Simulation summary

| Compound | System | Functional | Remark | Transition-state level, with the zero of energy at the separated reactants [eV] | Reaction barrier from the adsorbed state [eV] | ΔE$_{TS}$ = E$_{TS}$(with inhibitor) − E$_{TS}$(without inhibitor), best site on each surface [eV] | ΔE$_{rxn}$ (separated reactants → adsorbed products) [eV] |
|---|---|---|---|---|---|---|---|
| bare W(110) surface | reaction HfCp(OMe)3 → C8H13HfO3* + H* (by C-H scission; HfCp(OMe)3 = (cyclopentadienyl)trimethoxohafnium) at a full inhibitor layer of bis(dimethylamino)dimethylsilane (bound by SiMe2(NMe2)2 → SiC4H12N* + C2H6N*; 1.3 per nm²), less one molecule per cell,, surface cell area 1.48 nm² | rev-vdW-DF2//r2SCAN+rVV10 | not checked against measurements | -2.18 | 0.09 | 0.49 | -3.23 |